a-InGaZnO4 model prepared by cooling at 270 K/ps, O atom (bonded to 1 Ga and 2 Zn; to 1 Ga and 3 Zn without the defect; 2.93 Å from the defect) at an O vacancy (charge +2; the missing O was bonded to 1 In and 2 Zn; nearest metals Zn at 2.6 Å, Zn at 2.7 Å, In at 3.1 Å, Zn at 3.5 Å and Ga at 3.6 Å) by LAK on r²SCAN geometries (remark: such values missed their lab check; a learned potential made the glass; includes a lasting rearrangement of the glass) -> electric quadrupole coupling constant C_Q of the O-17 nucleus 4.47 MHz